Ti3RuPt2Fe3Al3 in #44 / DFT (r2SCAN) (remark: doubtful) / density of states within about 0.4 eV of the Fermi level: 0.328 states/eV per atom / spin polarisation near the Fermi level: 12.03 % / shear modulus (Hill average): 110.4 GPa / Young's modulus (Hill average): 275.5 GPa / highest zone-centre vibration of the computed cell: 354.6 cm⁻¹ / largest spin moment on one atom: 1.205 μB